1. near-interface V_O–N complex for a-Al2O3 on ZnO(11-20), 0.5 Å into the ZnO from interface 1: TASK (remark: one site in one model; includes a wider rearrangement of the stack; the same calculation in HSE06 missed its lab check) transition level above valence band of ZnO (+3/-1) 0.27 eV